First-principles data

We ran GGA-PBEsol on a neutral Pt vacancy (next to 4 Hf and 8 Pt) in ScHfPt6 (space group P4/mmm) (32-atom supercell, referenced to the pure elements) (remark: doubtful) and found that its defect formation energy is 2.31 eV.
We ran HSEsol+SOC on LuCu2Si2 (space group I4/mmm) and found that its calculated band gap is 0.00 eV. As measured, it has a band gap of 0 eV (a metal, no gap).
We ran GGA-PBEsol on Fe2Pd6Au (space group Fmmm) and found that its density of states within about 0.2 eV of the Fermi level is 0.790 states/eV per atom, its spin polarisation near the Fermi level is -54.65 %, its shear modulus (Hill average) is 67.46 GPa, its Young's modulus (Hill average) is 181.4 GPa, its largest spin moment on one atom is 3.174 μB and its Poisson's ratio (Hill average) is 0.345.
When an Ag-on-Ru substitution in MgRu2Ge2 (space group I4/mmm) (substitution level 1/10) is calculated with r2SCAN meta-GGA, the density of states within about 0.4 eV of the Fermi level is 0.378 states/eV per atom.
When Ta3V3N10 (space group Amm2) is calculated with MACE-MPA-0 (machine-learned potential), the bulk modulus is 193 GPa.
We ran SCAN+rVV10 on WMoS2Te2 (space group P2/m) (remark: doubtful: it includes the strain energy of another functional's geometry) and found that its energy of formation is -0.48 eV/atom.
We ran optPBE-vdW on a (0 1 0)-oriented KAuSe surface (space group Cmcm) (8.1 Å thick layer) (remark: doubtful: it includes the strain energy of another functional's geometry) and found that its surface energy is 0.30 J/m2.
We ran r2SCAN meta-GGA on Zn3Ga2Ge3N8 (space group P-4) and found that its lattice constant a is 4.533 Å and its lattice constant c is 8.855 Å.
When YIr2P2 (space group P4/nmm) is calculated with GGA-PBEsol (remark: without LO-TO splitting), the top optical phonon is 473 cm-1.
We ran GGA-PBEsol on a (0 1 0)-oriented MgIn2 surface (space group Cm) (6.7 Å thick layer) and found that its work function is 3.84 eV.
We ran HISS on RbSnCl3 (space group Amm2) and found that its mean electron mass is 0.39 m_e.
When a Mg-on-Ca substitution (16-fold site) in Ca3Pt2Ga9 (space group C2/m) (substitution level 1/6) is calculated with r2SCAN meta-GGA, the lattice constant a is 13.18 Å, the lattice constant b is 9.899 Å, the lattice constant c is 4.237 Å, the mean distance from the doped site to its 16 nearest neighbours is 3.287 Å and the change in volume per atom is -0.536 %.